DFT results

Crystal & Space group & System & Theory & Remark & Result \\
\hline
W2MoSi6 & C2/m & neutral Si vacancy (next to 2 Mo, 5 Si and 3 W), 27-atom cell & r2SCAN & - & N(E) within ~0.4 eV of EF 0.333 states/eV per atom \\
B27 titanium monosilicide (100) surface & - & 6.5 Å thick layer & PET-MAD-S 1.6 (machine-learned potential) & - & specific surface energy 2.68 J m-2 \\
TiNbC2 & P4/mmm & - & PBEsol & - & compression modulus 296 GPa \\
HfZrC2 & P4/mmm & O substituting for C (next to 2 Hf and 4 Zr), 25% O & revTPSS & - & N(E) within ~0.4 eV of EF 0.223 states/eV per atom \\
NbWO4 (010) surface & Cmmm, #65 & 7.0 Å thick layer & PBEsol & - & N(E) within ~0.2 eV of EF 0.477 states/eV per atom \\
orthorhombic PtSi & Pnma & (010) surface, 7.3 Å film & optB86b-vdW & - & N(E) within ~0.4 eV of EF 0.415 states/eV per atom \\
Au4Al & R-3m, #166 & Ge at the Al position, site fraction 1/7 & PET-MAD-S 1.6 (machine-learned potential) & - & substitutional energy 1.24 eV \\
FeCoB2 & Amm2, #38 & - & PBE & - & min. optical phonon freq. at Γ (imag. as negative) 206.4 cm⁻¹ \\
ScInN2 & C2, #5 & - & PBE & - & average electron effective mass 0.20 m_e \\
zinc-blende gallium(III) phosphide & F-43m, #216 & Ge at the Ga position, site fraction 1/16 & PET-OMat-S (machine-learned potential) & - & substitutional energy 1.03 eV \\
wurtzite cuprous chloride (10-10) surface & P6_3mc, #186 & 13.2 Å thick layer & PET-OMAD-S+D3(BJ) (machine-learned potential) & doubtful: the cells may differ in a second way, such as a distortion that only some of them made, so their differences needn't come from the stated change & specific surface energy 0.13 J m-2 \\
CsAgO & I4/mmm, #139 & Cl at the O position, site fraction 1/12 & LDA & doubtful: it includes the strain energy of another functional's geometry & substitutional energy 1.36 eV \\